Simulation summary

Task: estimate the r²SCAN result for HfWOs (P4mm).
Answer: theoretical density 18.30 g/cm³, formation energy ΔEcp relative to the most competing phases 183 meV per atom, cohesive energy Ec 7.82 eV/atom and electronic density of states at the Fermi level N(EF) 0.26 per eV per atom

Task: estimate the r²SCAN result for hexagonal Ir3ThB2 (P6/mmm).
Answer: maximum magnetic moment on an individual atom 0.11 Bohr magnetons, saturation magnetization 0.03 T and absolute value of the spin polarization at EF 11 %